Computed values

According to r²SCAN+rVV10 shifted to the HSE06 gap, KCeTeBr2 (Cmcm) has a refractive index at 589 nm for light polarized along a of 2.20, a real part of the refractive index for E ∥ b at 589 nm of 1.95 and a nc(589 nm) of 2.19.

At the r²SCAN+U shifted to the HSE06 gap level, CoAu2F8 (P2_1/c) shows a real part of the refractive index for E ∥ b at 589 nm of 1.63, a refractive index at 589 nm in a direction 43° from the a axis of 1.92 and a refractive index (589 nm, 23° from c) of 1.97.

At the r²SCAN+rVV10 shifted to the HSE06 gap level, Rb2AgInCl6 (R-3) shows a refractive index perpendicular to the c axis at 589 nm of 1.87 and a nc(589 nm) of 1.86.

According to r²SCAN shifted to the HSE06 gap, Ca2CeThN4 (P2/m) has a RI (589 nm, ⊥ bc plane) of 2.82, a real part of the refractive index for E ∥ b at 589 nm of 3.21 and a nc(589 nm) of 3.25.

At the r²SCAN+rVV10 shifted to the HSE06 gap level, RbPb2LaBr8 (P2/m) shows a refractive index (589 nm, 34° from c) of 1.98, a refractive index at 589 nm in a direction 35° from the a axis of 2.05 and a real part of the refractive index for E ∥ b at 589 nm of 2.06.

According to r²SCAN shifted to the HSE06 gap, K4Er(P3O9)2Cl·3H2O (P6_3/m) has a refractive index perpendicular to the c axis at 589 nm of 1.56 and a nc(589 nm) of 1.60.

At the r²SCAN+rVV10 shifted to the HSE06 gap level, moschelite (HgI) shows a refractive index perpendicular to the c axis at 589 nm of 2.56 and a nc(589 nm) of 4.19.

At the r²SCAN shifted to the HSE06 gap level, PbBiF5 (P1) shows a refractive index at 589 nm in a direction 60° from the a axis of 1.85, an index of refraction at 589 nm along a principal axis tilted 27° from b of 1.86 and a refractive index (589 nm, 4° from c) of 1.88.

According to r²SCAN shifted to the HSE06 gap, TlV5Se8 (Cm) has a nc(589 nm) of 2.96, a real part of the refractive index for E ∥ b at 589 nm of 3.33 and a RI (589 nm, ⊥ bc plane) of 3.44.

According to r²SCAN+rVV10 shifted to the HSE06 gap, Fr3K2H5 (C2/m) has a refractive index at 589 nm in a direction 59° from the a axis of 1.82, a real part of the refractive index for E ∥ b at 589 nm of 1.83 and a refractive index (589 nm, 29° from c) of 1.83.

At the r²SCAN+U shifted to the HSE06 gap level, Na2CaUF8 (I-4m2) shows a refractive index perpendicular to the c axis at 589 nm of 1.49 and a nc(589 nm) of 1.50.

At the r²SCAN shifted to the HSE06 gap level, AgCu2HS2O10 (C2/m) shows a refractive index at 589 nm in a direction 18° from the a axis of 2.54, a refractive index (589 nm, 11° from c) of 2.41 and a real part of the refractive index for E ∥ b at 589 nm of 3.13.

At the r²SCAN+U shifted to the HSE06 gap level, CaLaAgFeO6 (Pc) shows a refractive index at 589 nm in a direction 10° from the a axis of 3.15, a real part of the refractive index for E ∥ b at 589 nm of 3.19 and a refractive index (589 nm, 27° from c) of 3.86.

At the r²SCAN+rVV10 shifted to the HSE06 gap level, KAg2InCl6 (R3) shows a refractive index perpendicular to the c axis at 589 nm of 1.87 and a nc(589 nm) of 1.86.

According to r²SCAN shifted to the HSE06 gap, Cs2Bi2Ga2O7 (P-3m1) has a refractive index perpendicular to the c axis at 589 nm of 1.88 and a nc(589 nm) of 1.84.

According to r²SCAN+U shifted to the HSE06 gap, ZnNi4O8 (R-3m) has a refractive index perpendicular to the c axis at 589 nm of 3.08 and a nc(589 nm) of 2.58.